Computed values

## SiGe₅N₈ in Pm, neutral germanium vacancy (VGe) (site 4 of 5), 28-atom supercell, referenced to the pure elements
SevenNet-l3i5 (machine-learned potential) results
formation energy: 9.09 eV

## Y4Bi2NbSbO14 in C2/m
SevenNet-l3i5+D3(BJ) (machine-learned potential) results
bulk modulus: 151 GPa

## In₂TeSe in P6₃mc, nanosheet, 1-layer
rev-vdW-DF2 results
formation energy: -0.31 eV/atom

## Rb₄FeSbCl₁₂ in P4/mmm, neutral chlorine vacancy (VCl) (site 2 of 4), 36-site supercell
PBE results
remark: doubtful
spin polarisation near the Fermi level: 28.47 %

## (100)-oriented ScGaO₃ surface in C2/m, film 12.7 angstroms in thickness
PBE results
surface energy: 0.51 J/m2

## (100)-oriented Pd₂GeSi surface in P2₁, film 14.8 angstroms in thickness
RPBE results
density of states within about 0.2 eV of the Fermi level: 0.350 states/eV per atom

## (110)-oriented cubic Na₃Bi surface, film 10.7 angstroms in thickness
r2SCAN results
electron affinity: 3.09 eV

## Cd₂I₃Cl in R-3m, nanosheet, N = 3 layers
HSE06@PBE results
ionization potential: 6.89 eV

## HfWCN in P3m1, neutral interstitial hydrogen atom (Hᵢ), 36-atom supercell, referenced to the pure elements
PBE results
formation energy: -0.26 eV

## (010)-oriented HfZrO₄ surface in Pc, film 15.1 angstroms in thickness
PET-OMat-S (machine-learned potential) results
surface energy: 1.68 J/m2

## AlAs in Cmc2₁
LDA results
density: 3.781 g/cm³
mean distance from Al to its 4 nearest neighbours: 2.441 Å
experiment: AlAs (phase not stated): density = 3760 kg/m³ (4 K)

## Sc₂In in P6₃/mmc
LDA results
density of states within about 0.2 eV of the Fermi level: 1.373 states/eV per atom

## In₃AlN₄ in P3m1, neutral nitrogen interstitial (Nᵢ), 32-site supercell
PBE results
net spin moment of the cell: 1.062 μB
largest spin moment on one atom: 0.206 μB

## Ru₂Al₃ in I4/mmm, lead replacing aluminum (PbAl) (next to 9 Al and 5 Ru), on 1 of 15 sublattice sites
optB88-vdW results
remark: doubtful: it includes the strain energy of another functional's geometry
substitution energy: 3.18 eV

## Na₃SbO₄ in P-43n, tin replacing antimony (SnSb), on 1 of 4 sublattice sites
PBE results
net spin moment of the cell: 1 μB
largest spin moment on one atom: 0.114 μB

## Sb₂SeTe₂ in R3m, nanosheet, N = 2 layers
HSE06@PBE results
remark: doubtful
ionization potential: 5.33 eV

## (100)-oriented W₂Mo₃ surface in C2/m, film 12.9 angstroms in thickness
EAM (force field) results
surface energy: 2.54 J/m2

## NaLiAg₈Cl₁₀ in P-1
PBE+D4 results
electron effective mass: 0.30 m_e

## PbLa₂TiO₆ in R-3, antimony replacing titanium (SbTi), on 1 of 4 sublattice sites
PBE results
lattice constant a: 6.181 Å
lattice constant c: 14.15 Å
mean distance from the doped site to its 6 nearest neighbours: 2.027 Å
change in volume per atom: 1.399 %

## SiAl₇ in P4/mmm, neutral aluminum vacancy (VAl) (site 1 of 3), supercell of 32 atoms, under silicon-rich conditions
PBEsol results
remark: doubtful
formation energy: 0.97 eV

## ZrTiSi₄ in Amm2
r2SCAN results
lattice constant a: 3.612 Å
lattice constant b: 3.604 Å
lattice constant c: 14.27 Å

## tetragonal WSi₂, indium replacing silicon (InSi), on 1 of 18 sublattice sites
PBE results
remark: doubtful
density of states within about 0.4 eV of the Fermi level: 0.183 states/eV per atom

## (010)-oriented Li₄GeSiS₆ surface in Cm, film 5.9 angstroms in thickness
HSEsol results
theoretical band gap: 3.47 eV

## Al2O3, (0001) film, about 13 Å thick, with In for the outermost Al
LDA results
electron affinity: 2.81 eV

## Hf₂ZrSe₆ in C2/m, nanosheet, 1-layer
vdW-DF-C09 results
theoretical smallest direct gap: 0.596 eV

## Cd₅HgS₃Te₃ in P3m1
r2SCAN results
lattice constant a: 4.401 Å
lattice constant c: 21.66 Å

## In₃Ga₃S₂Se₄ in Cm, nanosheet, 1-layer
HSE06@PBE results
ionization potential: 6.33 eV

## (11-20)-oriented ZnPbNP surface in P3m1, film 7.5 angstroms in thickness
PBEsol results
work function: 5.03 eV

## Sn₃S₅Se in P3m1
SevenNet-l3i5+D3(BJ) (machine-learned potential) results
formation energy: -0.51 eV/atom

## HfZrS₂Se₂ in Cm, nanosheet, N = 2 layers
LAK results
theoretical smallest direct gap: 1.047 eV

## vacancy-ordered double perovskite Cs2WCl6 in Fm-3m, Sc substituting for W, 1 in 4
PBEsol results
remark: doubtful
density of states within about 0.4 eV of the Fermi level: 0.565 states/eV per atom

## Al₃GaO₆ in Cm, nitrogen replacing oxygen (NO) (site 3 of 6), on 1 of 24 sublattice sites
PBE results
remark: doubtful: it includes the strain energy of another functional's geometry
substitution energy: 5.53 eV